First-principles data

Calculations on the (100) face of AlAu$_{8}$ (C2/m) (17.6 Å film) with HISS yield an electron work function of 4.80 eV. With HISS+SOC, we obtain for the (100) surface of Rh2In2Sn (P4/mbm) (10.6 Å film) an electron work function of 4.54 eV. With HSE12, we obtain for the (100) face of CuAg$_{4}$ (P4/nmm) (5.7 Å film) (remark: doubtful: the cells may differ in a second way, such as a distortion that only some of them made, so their differences needn't come from the stated change) an electron work function of 4.19 eV. Calculations on the (010) face of Zn$_{2}$NiPd$_{3}$ (Cmmm) (19.0 Å film) with r2SCAN meta-GGA (remark: doubtful) yield an electron work function of 4.62 eV. With HSE06 hybrid DFT, we obtain for the (100) surface of SrAgIn2Sn (I4mm) (9.2 Å film) an electron work function of 3.76 eV. With DFT (PBEsol), we obtain for the (101) surface of Pt2Ag3 (I4/mmm) (8.3 Å film) an electron work function of 4.83 eV. With HSE06 hybrid DFT, we obtain for the (100) face of ditantalum silicide (Ta$_{2}$Si) (I4/mcm) (12.3 Å film) an electron work function of 3.80 eV. Calculations on the (100) face of Fe$_{2}$Na$_{2}$OSe$_{2}$ (I4/mmm) (6.0 Å film) with DFT (PBEsol) yield an electron work function of 3.44 eV. Calculations on the (11-20) face of CuYP (P-6m2) (7.8 Å film) with HISS yield an electron work function of 3.83 eV. With r2SCAN meta-GGA, we obtain for the (001) face of MoTi$_{2}$Ge$_{2}$Si$_{4}$ (C222) (13.1 Å film) an electron work function of 3.74 eV. Calculations on the (100) face of In$_{3}$Rh$_{2}$La$_{2}$ (C2/m) (9.4 Å film) with HSE06 hybrid DFT yield an electron work function of 3.27 eV. Calculations on a (110) film of ZrRhCuIn (about 9 Å thick) with HSE06 hybrid DFT yield an electron work function of 3.97 eV. With MGGAC, we obtain for the (100) face of Bi$_{2}$SnBa$_{2}$ (P4/mbm) (21.0 Å film) an electron work function of 3.05 eV. Calculations on a slab model of the (100) surface of Ga$_{2}$Ta$_{4}$C (about 7 Å thick (on the ordered crystal's own axes), with Nb for the outermost Ta) with HSE06 hybrid DFT yield an electron work function of 4.23 eV. Calculations on the (100) face of Rh$_{3}$BSn (I4/mcm) (11.4 Å film) with r2SCAN meta-GGA yield an electron work function of 4.31 eV. With rVV10, we obtain for a two-dimensional structure of VTe$_{5}$ (Cmcm) (1 layer) (remark: doubtful: the k-mesh, or the interpolation on it, may be too coarse) an electron work function of 4.62 eV. Calculations on the (010) surface of AgTeI (C2/m) (6.3 Å film) with SOGGA yield an electron work function of 5.24 eV. With HSE06 hybrid DFT, we obtain for the (100) face of Al$_{2}$VTi (I4/mmm) (7.7 Å film) an electron work function of 4.25 eV. With r2SCAN meta-GGA, we obtain for the (101) face of Y$_{3}$CBi (P4/mbm) (7.9 Å film) an electron work function of 2.86 eV. With r2SCAN meta-GGA, we obtain for the (010) surface of Y3RhPd2InSn2 (Amm2) (19.9 Å film) an electron work function of 3.38 eV. Calculations on the (100) face of Ga$_{2}$Mg$_{4}$Sr (Cmmm) (11.3 Å film) with DFT-LDA yield an electron work function of 3.83 eV. With HSE06 hybrid DFT, we obtain for the (110) surface of Ca3Pt4Ga2 (C2/m) (7.8 Å film) an electron work function of 3.34 eV. Calculations on the (100) surface of Pd8AgTe2 (C2/m) (13.8 Å film) with DFT (PBEsol) yield an electron work function of 4.71 eV. With DFT (PBEsol), we obtain for the (100) face of AlIn$_{2}$ScN$_{4}$ (I-4) (7.2 Å film) an electron work function of 5.36 eV.